bare α-quartz SiO2(0001), closed by siloxane bridges, surface Si atom (bonded to 4 O, and to O of the adsorbate; 0.3 Å below the adsorbate-free surface's top heavy atom) beside intact adsorbed AlMe2(OiPr), coverage 0.70 per nm² | r2SCAN ΔSCF on r2SCAN+rVV10 geometries (remark: its lab check passed, but had no case like this) | BE(Si 2p3/2) relative to E_vac of the surface prior to adsorption (single-line experimental calibration) 109.08 eV | ΔE_B(Si 2p3/2) relative to the substrate line 0.10 eV | initial-state Si 2p3/2 chemical shift referenced to the substrate signal 0.31 eV | Si 2p3/2 final-state shift vs. the substrate line -0.21 eV
fluorinated (1̄11) face of monoclinic-phase HfO₂ carrying 18.3 fluorine atoms per square nanometer, Si atom (bonded to 3 H and N) of intact adsorbed SiH3(NiPr2), coverage 0.76 per nm² | HSE06 ΔSCF on r2SCAN+rVV10 geometries (remark: its lab check passed, but had no case like this; the surface is metastable, as it has a lower form; a bond of the surface opens) | BE(Si 2p3/2) relative to E_vac of the surface prior to adsorption (single-line experimental calibration) 106.92 eV
β-Si₃N₄ (0001) surface without adsorbates, surface Si atom (bonded to 3 N, and to Mo of the adsorbate; 0.1 Å below the adsorbate-free surface's top heavy atom) beside intact adsorbed Mo(CO)6, coverage 0.67 per nm² | r2SCAN ΔSCF on r2SCAN+rVV10 geometries (remark: its lab check passed, but had no case like this; the surface is metastable, as it has a lower form; at best metastable, as a reacted form is lower) | BE(Si 2p3/2) relative to E_vac of the surface prior to adsorption (single-line experimental calibration) 107.11 eV | ΔE_B(Si 2p3/2) relative to the substrate line 0.31 eV | initial-state Si 2p3/2 chemical shift referenced to the substrate signal 0.83 eV | Si 2p3/2 final-state shift vs. the substrate line -0.52 eV
bare Si(100), with buckled dimers (p(2×2)), surface Si atom (bonded to 3 Si, and to N of the adsorbate; 0.4 Å below the adsorbate-free surface's top heavy atom) beside reacted SiH2(NHtBu)2 (split into C8H21N2Si (on Si) and H (on Si)), coverage 0.42 per nm² | PBEsol ΔSCF on r2SCAN+rVV10 geometries (remark: its lab check passed, but had no case like this; other products may be lower) | BE(Si 2p3/2) relative to E_vac of the surface prior to adsorption (single-line experimental calibration) 105.01 eV | ΔE_B(Si 2p3/2) relative to the substrate line 0.67 eV
Si₀.₅Ge₀.₅(100)-(2×1) with the dangling bond of every dimer atom saturated by one Cl, surface Si atom (bonded to Cl, Si and 3 Ge; 2.9 Å below the adsorbate-free surface's top heavy atom) beside intact adsorbed pyridine, coverage 0.82 per nm² | r2SCAN ΔSCF on r2SCAN+rVV10 geometries (remark: one random arrangement of the alloy; a bond of the surface opens) | BE(Si 2p3/2) relative to E_vac of the surface prior to adsorption (single-line experimental calibration) 105.84 eV | ΔE_B(Si 2p3/2) relative to the substrate line 0.53 eV | initial-state Si 2p3/2 chemical shift referenced to the substrate signal 0.48 eV | Si 2p3/2 final-state shift vs. the substrate line 0.05 eV
OH/H-terminated AlN(101̄0) (one OH on each top-layer Al, one H on each top-layer N), Si atom (in Cl5Si2; bonded to 2 Cl and Si, and to O of the surface) of the adsorbed product of the step O-H* + Si2Cl6 → O-Si(SiCl3)Cl2* + HCl (SiCl3 = trichlorosilyl), coverage 1.08 per nm² | HSE06 ΔSCF on r2SCAN+rVV10 geometries (remark: its lab check passed, but had no case like this; the surface is metastable, as it has a lower form; the product may have lower forms) | BE(Si 2p3/2) relative to E_vac of the surface prior to adsorption (single-line experimental calibration) 107.56 eV
pristine (010) facet of Pnma NiSi (smallest lattice constant b), surface Si atom (bonded to 4 Ni and Si, and to Cl of the adsorbate; level with the adsorbate-free surface's top heavy atom) beside intact adsorbed GaCl3, coverage 0.89 per nm² | r2SCAN ΔSCF on r2SCAN+rVV10 geometries (remark: its lab check passed, but had no case like this; the thin slab distorts; the surface is metastable, as it has a lower form; partly dissociated, with a bond stretched by over 18%; at best metastable, as a reacted form is lower) | binding energy of the Si 2p3/2 photoemission line (zero at the Fermi level, calibrated using one measured line) 99.94 eV | ΔE_B(Si 2p3/2) relative to the substrate line 0.37 eV | initial-state Si 2p3/2 chemical shift referenced to the substrate signal 0.31 eV | Si 2p3/2 final-state shift vs. the substrate line 0.06 eV
hydroxylated wurtzite ZnO(0001) surface with 5.6 OH per nm² in bridge sites, Si atom (in C6H16NSi; bonded to 2 H and N, and to O of the surface) of reacted SiH3(NiPr2) (split into C6H16NSi (on O) and H (on Zn)), coverage 0.92 per nm² | HSE06 ΔSCF on r2SCAN+rVV10 geometries (remark: its lab check passed, but had no case like this; the slab has an unscreened polarization field; the slab's own field lowers the top's lines by roughly 0.2 eV against the substrate's; other products may be lower) | BE(Si 2p3/2) relative to E_vac of the surface prior to adsorption (single-line experimental calibration) 104.38 eV
bare Ta(110), Si atom (in H3NSi3; bonded to H, N and Si, and to 3 Ta of the surface; one of 2 alike) of reacted trisilylamine (split into H3NSi3 (on Ta) and 6 × H (on Ta)), coverage 0.81 per nm² | RPBE ΔSCF on r2SCAN+rVV10 geometries (remark: its lab check passed, but had no case like this; other products may be lower) | binding energy of the Si 2p3/2 photoemission line (zero at the Fermi level, calibrated using one measured line) 99.75 eV
bare C54-TiSi2(001), surface Si atom (bonded to 4 Ti and Si, and to Ru of the adsorbate; level with the adsorbate-free surface's top heavy atom) beside intact adsorbed RuCp2, coverage 0.64 per nm² | r2SCAN ΔSCF on r2SCAN+rVV10 geometries (remark: its lab check passed, but had no case like this; the thin slab distorts; the surface is metastable, as it has a lower form; partly dissociated, with a bond stretched by over 18%; a bond of the surface opens) | binding energy of the Si 2p3/2 photoemission line (zero at the Fermi level, calibrated using one measured line) 99.01 eV | ΔE_B(Si 2p3/2) relative to the substrate line 0.04 eV | initial-state Si 2p3/2 chemical shift referenced to the substrate signal -0.03 eV | Si 2p3/2 final-state shift vs. the substrate line 0.07 eV